Relaxed structures from a DFT study of a Si vacancy near the interface of nitrided SiO2 on the polar faces of 4H-SiC

They can include metastable forms and reference structures, such as a clean host or a free molecule. Learned potentials proposed many of the starting structures, and made any amorphous part.

A periodic cell (C83H3N13O62Si121), relaxed in r2SCAN:
282
Lattice="11.0972 0 0 -0.4268 11.089 0 -0.4669 -0.38 26.8402" pbc="T T T"
C 7.976 0.725 0.553
C 2.018 2.084 0.719
C 3.276 7.314 0.704
C 0.198 7.977 0.69
C 10.118 2.964 0.8
C 6.33 6.54 0.763
N 4.995 1.403 0.934
C 1.204 5.086 0.869
N 8.366 8.815 0.899
N 5.395 9.594 0.879
N 10.536 10.999 0.907
N 7.08 3.632 0.975
N 4.18 4.311 0.981
N 9.239 5.852 1.01
N 2.44 10.278 0.952
Si 9.719 1.162 1.317
Si 5.016 7.88 1.289
Si 1.983 8.581 1.341
Si 10.038 9.318 1.306
Si 7.093 10.035 1.267
Si 1.568 0.352 1.372
Si 6.67 1.928 1.361
Si 3.747 2.614 1.371
Si 0.753 3.358 1.428
Si 8.763 4.161 1.431
Si 5.829 4.801 1.444
Si 2.932 5.543 1.435
Si 8.039 7.104 1.411
Si 4.128 10.786 1.375
Si -0.169 6.28 1.468
C 9.672 1.162 3.221
C 4.982 7.802 3.206
C 1.98 8.532 3.243
C 10.119 9.273 3.222
C 7.118 10.058 3.197
C 1.569 0.41 3.262
C 6.697 1.884 3.256
C 3.7 2.619 3.268
C 0.733 3.364 3.295
C 8.814 4.115 3.296
C 5.842 4.853 3.311
C 2.869 5.595 3.301
C -0.13 6.325 3.317
C 7.97 7.086 3.284
C 4.129 10.763 3.264
Si 6.263 0.167 3.893
Si 3.275 0.9 3.91
Si 0.289 1.633 3.892
Si 8.396 2.379 3.898
Si 5.409 3.115 3.916
Si 2.443 3.859 3.916
Si 10.528 4.599 3.909
Si 7.543 5.357 3.923
Si 4.572 6.092 3.909
Si 1.58 6.822 3.915
Si 9.679 7.575 3.912
Si 6.688 8.326 3.866
Si 3.699 9.036 3.876
Si 0.713 9.777 3.896
Si 8.827 10.516 3.857
C 6.26 0.161 5.798
C 3.279 0.907 5.811
C 0.289 1.642 5.782
C 8.401 2.374 5.794
C 5.409 3.117 5.814
C 2.434 3.869 5.796
C 10.52 4.618 5.774
C 7.54 5.356 5.803
C 4.57 6.093 5.794
C 1.577 6.832 5.807
C 9.677 7.583 5.799
C 6.684 8.311 5.774
C 3.7 9.034 5.786
C 0.722 9.789 5.808
C 8.826 10.509 5.765
Si 1.576 0.432 6.445
Si 9.687 1.132 6.407
Si 6.693 1.881 6.427
Si 3.694 2.631 6.446
Si 0.705 3.388 6.366
Si 8.816 4.116 6.395
Si 5.837 4.852 6.426
Si 2.867 5.598 6.412
Si -0.144 6.345 6.4
Si 7.969 7.081 6.419
Si 4.986 7.811 6.421
Si 2 8.556 6.445
Si 10.112 9.302 6.435
Si 7.119 10.023 6.414
Si 4.123 10.754 6.436
C 0.667 3.433 8.204
C 9.7 1.117 8.293
C 6.692 1.874 8.316
C 8.8 4.118 8.265
C 5.835 4.844 8.315
C 2.873 5.598 8.287
C -0.151 6.359 8.272
C 7.977 7.074 8.313
C 4.99 7.8 8.313
C 10.127 9.31 8.339
C 7.122 10.012 8.309
C 4.117 10.746 8.343
C 1.591 0.465 8.357
C 3.684 2.636 8.351
C 2.001 8.565 8.351
Si 10.065 2.871 8.832
Si 1.145 5.154 8.849
Si 7.995 0.64 8.939
Si 7.116 3.607 8.928
Si 9.261 5.827 8.919
Si 6.27 6.565 8.945
Si 8.419 8.799 8.95
Si -0.062 -0.065 9.009
Si 4.976 1.382 8.954
Si 1.915 2.245 8.975
Si 4.132 4.353 8.957
Si 3.285 7.311 8.96
Si 0.289 8.053 8.961
Si 5.414 9.513 8.955
Si 2.396 10.3 9.031
C 10.107 2.828 10.677
C 1.182 5.114 10.705
C 8.058 0.611 10.833
C 5.015 1.327 10.841
C 7.147 3.577 10.82
C 9.284 5.79 10.817
C 6.29 6.531 10.842
C 8.447 8.787 10.842
Si 0.821 3.281 10.931
C 4.14 4.295 10.862
C 3.299 7.263 10.863
C 0.293 8.001 10.867
C 5.408 9.476 10.854
C 0.142 -0.074 10.96
C 2.312 10.279 10.988
Si 9.815 1.13 11.44
Si 6.744 1.847 11.445
Si 8.887 4.044 11.402
Si 8.015 7.037 11.434
Si 3.776 2.542 11.517
Si 5.88 4.795 11.481
Si 2.851 5.526 11.476
Si -0.103 6.254 11.463
Si 5.002 7.735 11.498
Si 1.99 8.468 11.513
Si 10.175 9.28 11.503
Si 7.138 9.988 11.461
Si 4.117 10.702 11.487
C 1.614 0.039 11.685
C 0.894 3.183 12.684
C 1.642 0.269 13.3
C 9.777 1.125 13.324
C 6.734 1.838 13.309
C 8.956 3.995 13.31
C 8.03 7.012 13.298
C 7.143 9.969 13.348
C 3.751 2.545 13.385
C 5.945 4.783 13.393
C 2.861 5.446 13.41
C -0.083 6.178 13.41
C 5.002 7.678 13.42
C 2.001 8.409 13.39
C 10.139 9.253 13.402
C 4.178 10.657 13.364
Si 0.448 1.734 13.742
Si -0.29 4.278 13.746
Si 2.275 3.661 13.814
Si 8.464 2.313 13.912
Si 7.715 5.278 13.908
Si 3.715 8.927 13.942
Si 6.29 0.116 13.951
Si 3.357 0.811 13.964
Si 5.479 3.076 13.997
Si 4.587 5.914 14.049
Si 9.711 7.515 13.952
Si 6.734 8.219 13.975
Si 8.841 10.51 13.951
Si 1.602 6.66 14.084
Si 0.75 9.662 14.061
C 0.787 3.207 15.031
O 8.002 5.378 15.525
H 6.75 8.211 15.457
O 3.626 0.91 15.603
O 8.42 2.165 15.553
O 3.52 8.892 15.566
O 8.572 10.715 15.582
N 6.315 0.378 15.693
O 4.574 5.637 15.69
N 9.548 7.704 15.666
N 5.392 3.056 15.756
N 0.765 9.378 15.821
N 1.661 6.737 15.866
H 0.72 3.197 16.116
Si 7.94 0.735 16.191
Si 5.045 1.414 16.281
Si 2.16 8.384 16.294
Si 9.032 6.244 16.426
Si 5.028 4.455 16.731
O 10.405 5.371 16.704
Si -0.595 8.718 16.699
Si 0.644 6.2 17.187
O 6.133 5.141 17.714
O 8.256 6.703 17.739
O 0.054 7.628 17.727
O 7.935 0.861 17.77
O 3.923 3.895 17.822
O 2.609 8.373 17.825
O 9.777 9.629 17.826
O 4.882 1.467 17.898
Si 6.896 6.321 18.513
O 1.185 5.616 18.626
Si 3.987 2.551 18.742
O 5.992 7.661 18.669
O 0.278 0.604 18.814
O 2.501 1.96 18.949
Si 10.013 10.421 19.212
Si 7.63 0.362 19.268
O 6.026 10.327 19.3
Si 2.483 8.823 19.355
O 2.083 10.39 19.362
Si 1.719 0.704 19.555
Si 5.553 8.818 19.721
O 8.573 10.792 19.775
O 7.442 5.801 19.935
Si 0.693 6.352 20.03
O 3.965 8.745 19.983
O 7.426 1.706 20.138
O 10.151 6.197 20.117
O 1.443 7.813 20.095
O 4.614 2.771 20.207
O -0.378 9.777 20.563
Si 8.81 5.506 20.752
O 8.928 3.877 20.858
O 6.246 8.444 21.126
O 1.415 0.837 21.155
Si 7.916 2.697 21.336
O 1.194 5.64 21.403
Si 5.118 2.607 21.732
Si 0.203 10.655 21.826
O 6.539 3.377 21.88
O 5.431 1.067 22.153
O 8.574 6.121 22.22
O 7.585 10.433 22.161
O 8.643 1.838 22.506
Si 6.602 9.203 22.491
O 3.98 3.125 22.744
O 10.517 0.04 22.763
O 1.252 9.899 22.806
Si 8.964 0.329 23.005
Si 1.292 5.784 23.005
O 5.3 9.799 23.235
O 2.344 6.928 23.447
O 7.336 8.161 23.438
Si 5.274 0.229 23.529
Si 7.728 6.608 23.487
O 1.831 4.378 23.563
O 6.395 5.706 23.67
O -0.099 6.135 23.739
O 3.713 0.223 23.867
Si 3.188 3.663 24.038
Si 2.026 10.362 24.162
O 8.622 0.016 24.575
O 4.584 7.323 24.695
O 6.137 0.858 24.771
O 4.204 4.68 24.782
Si 5.294 5.869 24.833
O 8.631 6.547 24.807
Si 2.987 7.532 24.794
O 2.564 9.066 24.94
O 1.498 0.142 25.126
O 2.652 2.534 25.067
Si 10.121 6.066 25.099
O -0.059 2.175 25.21
O 8.263 2.375 25.346
Si 7.596 0.872 25.513
O 9.972 4.483 25.465
Si 1.419 1.665 25.682
Si 9.726 2.925 25.821
O 2.522 6.714 26.127
O -0.298 7.169 26.12
O 6.124 5.88 26.214
H 0.785 4.712 26.619

A periodic cell (C83H3N13O62Si121, charge -1, net moment 3 μB), relaxed in r2SCAN:
282
Lattice="11.0972 0 0 -0.4268 11.089 0 -0.4669 -0.38 26.8402" pbc="T T T"
C 7.985 0.707 0.54
C 2.024 2.064 0.713
C 3.285 7.294 0.695
C 0.207 7.954 0.686
C 10.127 2.945 0.794
C 6.338 6.523 0.757
N 5.003 1.382 0.918
C 1.213 5.064 0.86
N 8.373 8.791 0.883
N 5.404 9.57 0.863
N 2.448 10.254 0.937
N 10.541 10.976 0.893
N 7.091 3.614 0.965
N 4.191 4.29 0.968
N 9.248 5.831 1.001
Si 9.727 1.14 1.31
Si 6.678 1.908 1.349
Si 5.025 7.859 1.287
Si 1.993 8.556 1.334
Si 10.044 9.294 1.298
Si 7.102 10.011 1.257
Si 1.575 0.328 1.362
Si 3.756 2.594 1.364
Si 0.762 3.338 1.426
Si 8.773 4.143 1.431
Si 5.839 4.783 1.437
Si 2.942 5.52 1.428
Si 8.047 7.082 1.407
Si 4.137 10.762 1.363
Si -0.16 6.256 1.466
C 1.576 0.383 3.245
C 9.681 1.139 3.208
C 6.708 1.862 3.236
C 4.991 7.778 3.199
C 1.991 8.502 3.227
C 10.123 9.244 3.206
C 7.127 10.034 3.182
C 4.141 10.738 3.245
C 3.711 2.597 3.254
C 0.743 3.34 3.288
C 8.827 4.095 3.293
C 5.853 4.835 3.299
C 2.881 5.569 3.291
C -0.121 6.293 3.312
C 7.977 7.063 3.277
Si 8.835 10.492 3.848
Si 6.276 0.146 3.88
Si 3.286 0.874 3.891
Si 0.298 1.609 3.884
Si 8.404 2.359 3.889
Si 5.426 3.095 3.898
Si 2.452 3.835 3.914
Si 10.543 4.568 3.921
Si 7.553 5.335 3.925
Si 4.58 6.068 3.91
Si 1.589 6.79 3.91
Si 9.688 7.543 3.907
Si 6.697 8.303 3.865
Si 3.708 9.012 3.868
Si 0.72 9.743 3.874
C 8.834 10.485 5.749
C 6.276 0.144 5.776
C 3.289 0.878 5.778
C 0.298 1.612 5.768
C 8.408 2.358 5.776
C 5.434 3.1 5.779
C 2.446 3.839 5.791
C 10.543 4.577 5.793
C 7.553 5.331 5.801
C 4.576 6.069 5.795
C 1.585 6.793 5.795
C 9.685 7.54 5.787
C 6.692 8.289 5.771
C 3.709 9.009 5.771
C 0.725 9.74 5.765
Si 1.58 0.374 6.397
Si 9.687 1.118 6.391
Si 6.705 1.865 6.419
Si 3.731 2.605 6.404
Si 0.729 3.342 6.401
Si 8.83 4.09 6.409
Si 5.848 4.829 6.427
Si 2.872 5.566 6.423
Si -0.131 6.308 6.415
Si 7.976 7.056 6.423
Si 4.99 7.791 6.426
Si 2.004 8.516 6.423
Si 10.116 9.261 6.41
Si 7.128 10.005 6.413
Si 4.141 10.736 6.415
C 1.584 0.37 8.272
C 9.686 1.116 8.258
C 6.705 1.869 8.306
C 3.742 2.608 8.267
C 0.725 3.346 8.266
C 8.823 4.096 8.278
C 5.843 4.828 8.313
C 2.873 5.564 8.301
C -0.136 6.313 8.289
C 7.977 7.054 8.313
C 4.987 7.787 8.316
C 2 8.514 8.309
C 10.119 9.261 8.29
C 7.127 10.002 8.305
C 4.14 10.736 8.3
Si -0.118 -0.099 8.934
Si 7.991 0.638 8.942
Si 4.991 1.37 8.943
Si 2.033 2.09 8.864
Si 10.094 2.842 8.865
Si 7.127 3.598 8.939
Si 1.157 5.092 8.9
Si 9.264 5.812 8.935
Si 8.417 8.783 8.95
Si 4.138 4.323 8.958
Si 6.268 6.555 8.951
Si 3.278 7.288 8.968
Si 0.291 8.032 8.953
Si 5.415 9.509 8.96
Si 2.427 10.242 8.966
C 2.088 2.237 10.657
C 10.081 2.849 10.715
C 10.846 -0.131 10.765
C 7.984 0.65 10.839
C 4.992 1.373 10.842
C 7.134 3.605 10.834
C 1.15 5.113 10.766
C 9.264 5.809 10.837
C 6.271 6.553 10.846
C 8.418 8.778 10.845
C 2.527 10.13 10.805
C 4.15 4.325 10.869
C 3.272 7.266 10.876
C 0.277 8.02 10.862
C 5.421 9.498 10.864
Si 0.727 3.32 11.165
Si 9.735 1.153 11.441
Si 6.695 1.879 11.448
Si 8.863 4.071 11.437
Si 7.985 7.056 11.443
Si 3.688 2.579 11.481
Si 5.86 4.829 11.481
Si 2.84 5.536 11.493
Si -0.127 6.288 11.49
Si 4.978 7.764 11.498
Si 1.97 8.521 11.502
Si 10.143 9.3 11.486
Si 7.13 10.01 11.462
Si 4.115 10.745 11.486
C 0.74 3.308 12.895
C 9.731 1.178 13.34
C 6.685 1.891 13.323
C 7.995 7.062 13.313
C 3.681 2.607 13.406
C 8.899 4.058 13.36
C 5.9 4.838 13.397
C 2.822 5.507 13.435
C -0.133 6.257 13.446
C 4.964 7.733 13.425
C 1.958 8.497 13.399
C 10.12 9.316 13.406
C 7.117 10.018 13.356
C 4.124 10.725 13.392
Si 8.414 2.363 13.927
Si 2.209 3.742 13.906
Si -0.374 4.389 13.902
Si 7.656 5.333 13.928
Si 3.675 8.99 13.95
Si 8.82 10.561 13.949
Si 6.26 0.166 13.962
C 1.564 0.439 13.959
Si 0.35 1.838 13.951
Si 5.423 3.133 13.997
Si 9.675 7.587 13.967
Si 6.697 8.273 13.978
Si 3.337 0.898 14.102
Si 4.549 5.972 14.056
Si 1.561 6.731 14.088
Si 0.709 9.742 14.139
C 0.716 3.359 15.213
H 6.711 8.263 15.461
O 8.421 2.201 15.574
O 7.934 5.443 15.552
O 3.483 8.919 15.581
O 8.598 10.741 15.596
N 6.351 0.417 15.714
O 3.718 0.994 15.716
O 4.556 5.692 15.705
N 9.505 7.754 15.69
N 5.425 3.126 15.767
N 1.626 6.757 15.882
N 0.733 9.367 15.886
Si 7.973 0.76 16.199
Si 5.139 1.492 16.331
H 0.696 3.345 16.302
Si 2.138 8.393 16.319
Si 8.98 6.299 16.439
Si 5.019 4.506 16.733
O 10.34 5.415 16.73
Si -0.627 8.732 16.741
Si 0.603 6.219 17.192
O 6.113 5.177 17.742
O 7.968 0.876 17.784
O 3.915 3.932 17.826
O 8.231 6.755 17.772
O 0.016 7.636 17.771
O 2.614 8.35 17.848
O 9.739 9.645 17.869
O 5.007 1.561 17.956
Si 6.877 6.351 18.535
O 1.158 5.62 18.625
O 5.969 7.687 18.693
O 0.303 0.621 18.811
Si 4.024 2.599 18.754
O 2.558 1.948 18.944
Si 10.016 10.459 19.228
Si 7.643 0.399 19.28
O 6.054 10.347 19.332
Si 2.487 8.82 19.369
O 2.085 10.386 19.365
Si 1.747 0.712 19.546
Si 5.554 8.845 19.745
O 9.026 -0.208 19.821
O 7.428 5.819 19.955
Si 0.684 6.36 20.028
O 3.966 8.777 20.013
O 7.406 1.745 20.144
O 10.141 6.217 20.133
O 1.45 7.812 20.118
O 4.608 2.848 20.235
O -0.371 9.799 20.57
Si 8.801 5.527 20.761
O 8.924 3.899 20.877
O 1.438 0.854 21.149
O 6.252 8.448 21.143
Si 7.914 2.715 21.348
O 1.185 5.63 21.397
Si 5.121 2.63 21.746
Si 0.22 10.677 21.822
O 6.545 3.389 21.918
O 5.426 1.081 22.144
O 8.571 6.146 22.229
O 7.608 10.423 22.171
O 8.648 1.839 22.502
Si 6.611 9.207 22.506
O 10.539 0.065 22.766
O 3.983 3.126 22.766
O 1.268 9.911 22.796
Si 8.981 0.334 23.004
Si 1.286 5.78 22.997
O 5.305 9.815 23.232
O 2.337 6.925 23.439
Si 5.28 0.244 23.523
Si 7.724 6.612 23.5
O 7.326 8.165 23.468
O 1.826 4.377 23.565
O 6.393 5.703 23.667
O -0.107 6.13 23.73
O 3.722 0.232 23.87
Si 3.181 3.667 24.05
Si 2.038 10.364 24.156
O 8.637 0.017 24.573
O 4.584 7.322 24.673
O 6.15 0.867 24.76
O 4.197 4.686 24.789
Si 5.293 5.869 24.829
O 8.631 6.536 24.816
Si 2.987 7.527 24.784
O 2.573 9.063 24.925
O 1.503 0.136 25.119
O 2.648 2.533 25.072
Si 10.123 6.054 25.096
O -0.055 2.162 25.203
O 8.269 2.371 25.341
Si 7.606 0.867 25.511
O 9.98 4.47 25.453
Si 1.42 1.655 25.684
Si 9.733 2.913 25.82
O 2.53 6.706 26.114
O -0.287 7.151 26.113
O 6.127 5.882 26.204
H 0.793 4.69 26.61

A periodic cell (C83H3N13O62Si121, charge -1, net moment 1 μB), relaxed in r2SCAN:
282
Lattice="11.0972 0 0 -0.4268 11.089 0 -0.4669 -0.38 26.8402" pbc="T T T"
C 7.975 0.727 0.553
C 2.018 2.086 0.718
C 3.275 7.316 0.705
C 0.198 7.979 0.69
C 10.117 2.965 0.799
C 6.328 6.542 0.764
N 4.993 1.405 0.933
C 1.203 5.088 0.866
N 8.364 8.817 0.897
N 5.393 9.595 0.878
N 2.44 10.28 0.95
N 10.535 11.001 0.905
N 7.078 3.633 0.971
N 4.178 4.312 0.978
N 9.238 5.853 1.005
Si 9.718 1.163 1.321
Si 5.015 7.882 1.296
Si 1.982 8.582 1.345
Si 10.037 9.32 1.31
Si 7.092 10.036 1.272
Si 1.567 0.354 1.377
Si 6.667 1.93 1.365
Si 3.746 2.616 1.376
Si 0.752 3.361 1.43
Si 8.761 4.163 1.432
Si 5.827 4.802 1.448
Si 2.93 5.544 1.437
Si 8.038 7.105 1.413
Si 4.127 10.788 1.381
Si -0.17 6.283 1.469
C 9.67 1.163 3.22
C 4.981 7.804 3.207
C 1.979 8.534 3.242
C 10.118 9.275 3.221
C 7.116 10.06 3.197
C 1.568 0.412 3.261
C 6.695 1.885 3.256
C 3.699 2.62 3.268
C 0.731 3.366 3.292
C 8.812 4.116 3.292
C 5.84 4.854 3.31
C 2.868 5.597 3.299
C -0.131 6.327 3.313
C 7.968 7.088 3.283
C 4.127 10.766 3.266
Si 6.261 0.169 3.9
Si 3.273 0.904 3.919
Si 0.287 1.635 3.895
Si 8.394 2.381 3.902
Si 5.407 3.116 3.923
Si 2.442 3.861 3.921
Si 10.525 4.601 3.91
Si 7.542 5.358 3.927
Si 4.571 6.093 3.915
Si 1.579 6.823 3.919
Si 9.678 7.576 3.915
Si 6.687 8.327 3.872
Si 3.697 9.038 3.883
Si 0.712 9.779 3.902
Si 8.826 10.518 3.862
C 6.258 0.163 5.799
C 3.275 0.911 5.815
C 0.286 1.644 5.779
C 8.399 2.376 5.793
C 5.405 3.118 5.816
C 2.433 3.872 5.793
C 10.516 4.622 5.766
C 7.54 5.356 5.8
C 4.569 6.095 5.794
C 1.575 6.834 5.805
C 9.677 7.583 5.797
C 6.684 8.312 5.774
C 3.699 9.036 5.788
C 0.72 9.791 5.808
C 8.824 10.511 5.764
Si 9.686 1.135 6.412
Si 6.691 1.884 6.436
Si 0.703 3.392 6.368
Si 8.817 4.117 6.4
Si 5.837 4.853 6.432
Si 2.865 5.599 6.418
Si -0.144 6.343 6.404
Si 7.969 7.081 6.423
Si 4.985 7.812 6.428
Si 10.111 9.302 6.44
Si 7.117 10.025 6.42
Si 4.12 10.759 6.447
Si 1.573 0.436 6.457
Si 3.688 2.635 6.466
Si 1.997 8.557 6.451
C 0.668 3.433 8.187
C 9.7 1.117 8.292
C 6.692 1.877 8.316
C 8.802 4.117 8.264
C 5.839 4.846 8.312
C 2.873 5.6 8.285
C -0.149 6.355 8.273
C 7.979 7.072 8.31
C 4.99 7.801 8.313
C 1.999 8.566 8.35
C 10.124 9.306 8.337
C 7.12 10.013 8.31
C 4.113 10.751 8.347
C 1.584 0.464 8.359
C 3.674 2.641 8.366
Si 10.073 2.872 8.842
Si 7.995 0.643 8.946
Si 7.118 3.608 8.935
Si 1.147 5.139 8.851
Si 9.264 5.823 8.923
Si -0.068 -0.068 9.015
Si 4.974 1.389 8.975
Si 1.897 2.242 9.018
Si 4.138 4.358 8.973
Si 6.273 6.566 8.951
Si 3.283 7.31 8.963
Si 0.288 8.049 8.963
Si 8.416 8.796 8.952
Si 5.409 9.517 8.96
Si 2.389 10.305 9.034
C 10.097 2.822 10.684
C 1.196 5.081 10.705
C 8.064 0.606 10.834
C 5.05 1.337 10.848
C 7.152 3.583 10.822
C 9.289 5.784 10.818
C 6.304 6.543 10.842
C 8.439 8.778 10.841
Si 0.853 3.216 10.924
C 4.187 4.338 10.862
C 3.296 7.267 10.862
C 0.293 7.988 10.866
C 5.399 9.481 10.854
C 0.109 -0.108 10.962
C 2.299 10.286 10.982
Si 9.806 1.123 11.437
Si 6.743 1.849 11.443
Si 8.888 4.034 11.401
Si 8.019 7.034 11.432
Si 3.709 2.554 11.47
Si 5.885 4.803 11.477
Si 2.867 5.514 11.465
Si -0.09 6.231 11.456
Si 5.003 7.737 11.493
Si 1.99 8.473 11.508
Si 10.161 9.263 11.501
Si 7.133 9.989 11.457
Si 4.11 10.731 11.479
C 1.546 -0.026 11.687
C 0.888 3.168 12.684
C 1.63 0.269 13.299
C 9.772 1.118 13.326
C 6.739 1.839 13.312
C 8.957 3.993 13.313
C 8.033 7.008 13.299
C 7.139 9.967 13.345
C 3.772 2.559 13.395
C 5.951 4.787 13.396
C 2.863 5.443 13.406
C -0.08 6.171 13.407
C 5 7.679 13.417
C 1.999 8.409 13.388
C 10.134 9.244 13.403
C 4.173 10.662 13.358
Si 0.442 1.73 13.746
Si -0.286 4.267 13.74
Si 2.285 3.647 13.802
Si 6.286 0.12 13.941
Si 3.356 0.832 13.945
Si 8.463 2.311 13.91
Si 7.715 5.273 13.907
Si 9.715 7.507 13.947
Si 3.714 8.933 13.932
Si 8.837 10.505 13.946
Si 5.472 3.076 13.987
Si 4.588 5.91 14.042
Si 6.733 8.217 13.969
Si 1.606 6.655 14.072
Si 0.747 9.665 14.051
C 0.787 3.207 15.031
O 8.002 5.375 15.529
H 6.752 8.208 15.451
O 3.623 0.911 15.597
O 8.425 2.16 15.556
O 3.521 8.892 15.561
O 8.567 10.704 15.583
N 6.312 0.373 15.69
O 4.576 5.636 15.691
N 9.554 7.693 15.667
N 5.411 3.056 15.766
N 0.763 9.378 15.821
N 1.661 6.737 15.864
H 0.72 3.203 16.117
Si 7.936 0.731 16.18
Si 5.042 1.415 16.269
Si 2.16 8.386 16.282
Si 9.035 6.237 16.423
Si 5.033 4.45 16.723
O 10.405 5.366 16.718
Si -0.592 8.712 16.693
Si 0.647 6.2 17.18
O 6.129 5.142 17.722
O 8.262 6.697 17.743
O 0.056 7.625 17.732
O 7.934 0.854 17.765
O 3.925 3.896 17.823
O 2.605 8.384 17.819
O 9.775 9.619 17.828
O 4.873 1.458 17.893
Si 6.898 6.319 18.507
O 1.189 5.617 18.626
Si 3.988 2.548 18.731
O 6.001 7.665 18.671
O 0.282 0.598 18.811
O 2.499 1.965 18.958
Si 10.012 10.417 19.206
Si 7.633 0.363 19.26
Si 2.484 8.825 19.348
O 6.03 10.328 19.311
O 2.088 10.394 19.378
Si 1.719 0.706 19.555
Si 5.554 8.818 19.719
O 8.577 10.799 19.776
O 7.441 5.806 19.938
Si 0.694 6.357 20.021
O 3.966 8.742 19.978
O 7.429 1.708 20.134
O 10.151 6.201 20.119
O 1.446 7.817 20.096
O 4.616 2.763 20.202
O -0.381 9.775 20.563
Si 8.81 5.511 20.749
O 8.928 3.881 20.86
O 6.238 8.441 21.13
O 1.405 0.841 21.156
Si 7.916 2.697 21.331
O 1.192 5.645 21.399
Si 5.118 2.604 21.725
Si 0.198 10.655 21.822
O 6.539 3.375 21.878
O 5.434 1.066 22.152
O 8.574 6.123 22.219
O 7.583 10.431 22.16
O 8.643 1.837 22.501
Si 6.599 9.203 22.491
O 3.981 3.122 22.739
O 10.513 0.035 22.764
O 1.251 9.903 22.803
Si 8.961 0.328 23.004
Si 1.289 5.786 23
O 5.3 9.801 23.239
O 2.338 6.931 23.446
O 7.334 8.161 23.439
Si 5.275 0.231 23.529
Si 7.729 6.608 23.487
O 1.832 4.379 23.554
O 6.396 5.705 23.669
O -0.101 6.133 23.738
O 3.713 0.226 23.861
Si 3.187 3.663 24.032
Si 2.025 10.365 24.158
O 8.616 0.015 24.573
O 4.582 7.323 24.679
O 6.135 0.862 24.771
O 4.203 4.681 24.772
Si 5.292 5.87 24.83
O 8.632 6.548 24.805
Si 2.986 7.534 24.791
O 2.567 9.069 24.933
O 1.498 0.145 25.121
O 2.649 2.534 25.06
Si 10.121 6.066 25.1
O -0.059 2.175 25.208
O 8.264 2.374 25.342
Si 7.594 0.873 25.517
O 9.97 4.482 25.459
Si 1.418 1.666 25.684
Si 9.726 2.924 25.823
O 2.527 6.718 26.125
O -0.297 7.171 26.116
O 6.116 5.887 26.212
H 0.786 4.713 26.616
